Calculations on As on N's site in BN (F-43m) (charge +2, no free-carrier scattering, 1e20 defects/cm³) with HSE06 (partly with r²SCAN force constants) + T-matrix and Boltzmann transport (remark: the same calculation in r2SCAN missed its lab check on dopants that give free carriers; the defect's scattering is probably a little low; rough, as its electronic state depends on the k-points; the force constants are rough) yield a suppression of the phonon thermal conductivity at 300 K of 70 % and an additional thermal resistivity at 300 K of 2.6 m K/kW.
With r²SCAN + T-matrix and Boltzmann transport, we obtain for Au<sub>C</sub> in 3C-CSi (charge state +3, free-carrier scattering neglected, defect concentration 1 × 10²⁰ cm⁻³) (remark: this method missed its lab check on dopants that give free carriers; the defect's scattering is probably a little low) a suppression of the phonon thermal conductivity at 300 K of 68 % and an additional thermal resistivity at 300 K of 4.3 m K/kW.
With r²SCAN + T-matrix and Boltzmann transport, we obtain for Ga<sub>C</sub> in diamond (C) (charge state -1, free-carrier scattering neglected, defect concentration 1 × 10²⁰ cm⁻³) (remark: this method missed its lab check on dopants that give free carriers) a suppression of the phonon thermal conductivity at 300 K of 76 % and an additional thermal resistivity at 300 K of 1.3 m K/kW.
With PBEsol (partly with r²SCAN force constants) + T-matrix and Boltzmann transport, we obtain for Ca on Al's site in alpha-Al2O3 (R-3c) (charge -1, no free-carrier scattering, 1e20 defects/cm³, averaged over directions) (remark: the same calculation in r2SCAN missed its lab check on dopants that give free carriers; the defect's scattering is probably a little low) a suppression of the phonon thermal conductivity at 300 K of 19 % and an additional thermal resistivity at 300 K of 6.4 m K/kW.
Calculations on Hf<sub>Ga</sub> in alpha-Ga<sub>2</sub>O<sub>3</sub> (R-3c, rhombohedral) (+1 charge state, 1 × 10²⁰ defects per cm³, excluding scattering by free carriers, isotropic average) with r²SCAN + T-matrix and Boltzmann transport (remark: this method missed its lab check on dopants that give free carriers; the defect's scattering is probably a little low) yield a suppression of the phonon thermal conductivity at 300 K of 16 % and an additional thermal resistivity at 300 K of 11 m K/kW.
With PBEsol (partly with r²SCAN force constants) + T-matrix and Boltzmann transport, we obtain for Ga<sub>Si</sub> in c-Si (charge state -1, free-carrier scattering neglected, defect concentration 1 × 10²⁰ cm⁻³) (remark: the same calculation in r2SCAN missed its lab check on dopants that give free carriers) a suppression of the phonon thermal conductivity at 300 K of 38 % and an additional thermal resistivity at 300 K of 4.7 m K/kW.
With PBEsol (partly with r²SCAN force constants) + T-matrix and Boltzmann transport, we obtain for O<sub>i</sub> in zinc blende AlAs (F-43m, cubic) (neutral, defect concentration 1 × 10²⁰ cm⁻³) (remark: the same calculation in r2SCAN missed its lab check; from a small supercell, whose images affect the defect strongly; rough, as an atom is too loosely held to be harmonic) a suppression of the phonon thermal conductivity at 300 K of 44 % and an additional thermal resistivity at 300 K of 11 m K/kW.
With r²SCAN + T-matrix and Boltzmann transport, we obtain for Pt<sub>In</sub> in cubic In<sub>2</sub>O<sub>3</sub> (1 × 10²⁰ cm⁻³ defects in the +1 charge state on S<sub>6</sub> indium sites, excluding phonon scattering by free carriers) (remark: this method missed its lab check on dopants that give free carriers; the defect's scattering is probably a little low) a suppression of the phonon thermal conductivity at 300 K of 6.1 % and an additional thermal resistivity at 300 K of 4.8 m K/kW.
Calculations on substitutional vanadium on the Ga site in GaInO<sub>4</sub>Zn (R3m, rhombohedral) (orientationally averaged, ordered configuration, 1×10²⁰ cm⁻³ defects in the +2 charge state, without scattering by free carriers) with PBEsol (partly with r²SCAN force constants) + T-matrix and Boltzmann transport (remark: the same calculation in r2SCAN missed its lab check on dopants that give free carriers; the defect's scattering is probably a little low; the real, disordered material conducts heat much less well; probably a little high, from the phonon mesh) yield a suppression of the phonon thermal conductivity at 300 K of 8.8 % and an additional thermal resistivity at 300 K of 4.1 m K/kW.
With HSE06 (partly with r²SCAN force constants) + T-matrix and Boltzmann transport, we obtain for Co<sub>B</sub> in zinc blende BP (q = +1, S = 1/2, n<sub>def</sub> = 1 × 10²⁰ cm⁻³, no scattering by free electrons or holes) (remark: the same calculation in r2SCAN missed its lab check on dopants that give free carriers; leaves out scattering by the defect's spin or reorientation; rough, as its spin state depends on the k-points) a suppression of the phonon thermal conductivity at 300 K of 81 % and an additional thermal resistivity at 300 K of 8.1 m K/kW.
With HSE06 (partly with r²SCAN force constants) + T-matrix and Boltzmann transport, we obtain for Ga<sub>Si</sub> in beta-N<sub>4</sub>Si<sub>3</sub> (P6<sub>3</sub>/m, hexagonal) (-1 charge state, 1 × 10²⁰ defects per cm³, excluding scattering by free carriers, isotropic average) (remark: the same calculation in r2SCAN missed its lab check on dopants that give free carriers; the defect's scattering is probably a little low; this method makes the pure crystal's conductivity far too high; a defect's relative effect may be much too large) a suppression of the phonon thermal conductivity at 300 K of 54 %.
Calculations on Si<sub>Sn</sub> in tetragonal rutile O<sub>2</sub>Sn (direction-averaged, at a neutral defect density of 1e20 cm^-3) with r²SCAN + T-matrix and Boltzmann transport (remark: this method missed its lab check) yield a suppression of the phonon thermal conductivity at 300 K of 19 % and an additional thermal resistivity at 300 K of 4.9 m K/kW.